When WRh2 (space group I4/mmm) is calculated with MACE-MPA-0 (machine-learned potential) (remark: without LO-TO splitting), the maximum zone-center phonon frequency (no LO-TO splitting) is 211 cm⁻¹.
We ran SevenNet-l3i5 (machine-learned potential) on intermetallic Sc2Pt3Pd3 (space group Pmmm) and found that its VRH shear modulus G is 64.32 GPa, its E_Hill is 171.1 GPa, its VRH Poisson's ratio is 0.330, its longitudinal wave velocity of the polycrystalline aggregate is 4.447 km/s, its transverse acoustic velocity v_T in polycrystalline form is 2.241 km/s and its Θ_D (elastic) is 296.2 K.
We ran PET-MAD-S 1.6+D3(BJ) (machine-learned potential) on ordered Mg0.5Cd0.25Zn0.25Te (space group I-42m) (+2% biaxial strain in the (001) plane) and found that its total energy per atom referenced to zero strain is 3.034 meV atom⁻¹ and its direction-averaged in-plane stress σ_ip (positive for tension) is 0.750 GPa.
We ran rev-vdW-DF2 on Ti2HfS4Se2 (space group Cm) and found that its atomic volume is 21 Å³ per atom.
When C4Br6 (space group R-3m) (at 4.5 GPa) is calculated with HSE06+D3, the unit cell dimension a is 9.462 angstrom, the c is 8.441 angstrom, the crystal density is 4.015 g/cm^3, the ⟨d_NN⟩ is 1.685 angstrom and the mean distance between the Br site and its first-shell neighbors is 1.924 angstrom.
We ran r2SCAN meta-GGA on CsNa2AsO4 (space group I-42m) and found that its average electron effective mass is 0.43 m_e.
When AgAuZnSiS4 (space group I-4) (-1% biaxial strain in the (001) plane) is calculated with HSE06 hybrid DFT, the average electron effective mass is 0.21 m_e.
We ran r2SCAN meta-GGA on MnGe4S5 (space group I4) (on the lattice of MnGe4Se5) and found that its calculated electronic band gap is 1.2 eV.
When intermetallic La2Ni3MnSn4 (space group P-4m2) is calculated with HSE06 hybrid DFT (remark: not the ground state), the calculated electronic band gap is 0.0 eV.
We ran MS-B86bl on Sr2Mn2CP2 (space group C2/m) (remark: doubtful: the average over energy may be far from the value at the Fermi level itself, and can even change the other way) and found that its D(E) averaged from about 0.2 eV below to about 0.2 eV above E_F is 0.630 states/eV per atom.
We ran PET-MAD-S 1.6 (machine-learned potential) on LiMoPO (space group Pmma) (-2.4% biaxial strain in the (100) plane) and found that its atomic volume is 14 Å³ per atom.
We ran HSE06 hybrid DFT on Cs2TaOBr5 (space group I4mm) (at 1.5 GPa) and found that its unit cell dimension a is 7.296 angstrom, its c is 10.91 angstrom, its crystal density is 4.933 g/cm^3, its ⟨d_NN⟩ is 2.643 angstrom, its d_min(Ta–first shell) is 1.733 angstrom and its largest Ta–ligand distance in the first coordination shell is 1.733 angstrom.
When UWN4 (uranium tungsten nitride) (space group P4/mmm) (+0.5% biaxial strain in the (001) plane) is calculated with DFT (PBEsol), the minimum optical phonon frequency ω_min at the Γ point (imaginary modes negative) is -493.8 cm⁻¹.
When PbGe2Cl6 (space group C2/m) (-3% uniaxial strain along [100]) is calculated with PBE0, the calculated E_g (direct) is 4.454 eV.
When N-Nb2O5 (+1.5% biaxial strain in the (100) plane) is calculated with HISS, the average electron effective mass is 0.67 m_e. Measurements on Nb2O5 (α) find an electron mass of 4 m_e (oxygen-deficient, n-type, Seebeck effect).
When ordered LiIn0.5Ga0.5SeTe (space group C2) is calculated with HSE06 hybrid DFT, the calculated electronic band gap is 2.6 eV.
We ran PET-OMat-S (machine-learned potential) on Ga2Al2N3P (space group Cm) (+1% uniaxial strain along [001]) and found that its total energy per atom referenced to zero strain is 0.717 meV atom⁻¹ and its uniaxial stress (tension positive) is 1.717 GPa.
When intermetallic BaPb2 (space group P6/mmm) is calculated with SCAN, the calculated electronic band gap is 0.0 eV.
We ran optB88-vdW on CoAlCl6 (space group C2/c) (remark: doubtful) and found that its average electron effective mass is 3.70 m_e.
When BaCrF6 (barium chromium fluoride) (space group R-3m) (spins alternating (0001) planes) is calculated with DFT (PBEsol), the calculated electronic band gap is 0.0 eV.
When K2PbBr4 (potassium lead bromide) (space group C2/m) is calculated with r2SCAN meta-GGA, the atomic volume is 36 Å³ per atom.
When intermetallic MnWCr10 (space group P-1) is calculated with PET-OMat-S (machine-learned potential), the VRH shear modulus G is 113.9 GPa, the E_Hill is 287.0 GPa, the VRH Poisson's ratio is 0.260, the longitudinal wave velocity of the polycrystalline aggregate is 6.327 km/s, the transverse acoustic velocity v_T in polycrystalline form is 3.603 km/s and the Θ_D (elastic) is 521.3 K.
When intermetallic La2Rh (space group R-3m) is calculated with DFT (PBEsol), the heat of formation is -0.5 eV/atom.
When Cu2ZnGeSe4 (space group Aem2) is calculated with DFT (PBEsol), the configurational energy (I-42m ordering taken as zero) is 0.294 meV atom⁻¹.
We ran optB86b-vdW+SOC on VCo6Ge (vanadium cobalt germanide) (space group P4/mmm) (-1.5% biaxial strain in the (001) plane) and found that its D(E) averaged from about 0.2 eV below to about 0.2 eV above E_F is 1.248 states/eV per atom, its largest atomic spin magnetic moment is 1.335 μ_B and its maximum on-site orbital magnetic moment (absolute value) is 0.103 μ_B.
We ran MACE-MPA-0 (machine-learned potential) on In2AlPAs2 (space group Pm) (+2% uniaxial strain along [001]) and found that its total energy per atom referenced to zero strain is 3.218 meV atom⁻¹ and its uniaxial stress (tension positive) is 1.952 GPa.
When CaCu2Al (space group R-3m) is calculated with r2SCAN meta-GGA, the Θ_D (elastic) is 355.1 K.
We ran DFT (PBEsol) on stannite-type Cu2CoSnS4 (remark: not the ground state) and found that its D(E) averaged from about 0.2 eV below to about 0.2 eV above E_F is 0.480 states/eV per atom, its degree of spin polarisation around E_F is -49.40 % and its largest atomic spin magnetic moment is 1.848 μ_B.
We ran r2SCAN meta-GGA on ordered In0.5Al0.5N (space group Pmc21) and found that its longitudinal wave velocity of the polycrystalline aggregate is 7.222 km/s, its transverse acoustic velocity v_T in polycrystalline form is 3.949 km/s and its Θ_D (elastic) is 560.8 K.
We ran HSE06 hybrid DFT on intermetallic Ru4Cu5Al3 (space group P3m1) and found that its heat of formation is -0.2 eV/atom.
We ran PBEsol+DMFT on Ba3Sc2Cr2As2O5 (space group I4/mmm) (-3% biaxial strain in the (100) plane, other dimensions held) and found that its calculated electronic band gap is 0.0 eV.
When FeNi7B4 (iron nickel boride) (space group Cmm2) (+1.5% shear strain between [001] and [010]) is calculated with HSE06 hybrid DFT, the D(E) averaged from about 0.4 eV below to about 0.4 eV above E_F is 0.238 states/eV per atom, the degree of spin polarisation around E_F is -11.50 % and the largest atomic spin magnetic moment is 3.030 μ_B.